Q: What does PW91 give for trigonal ordered Cd0.5Hg0.5Te (P3m1) (at 1 GPa)?
A: The volume is 36 Å^3/atom.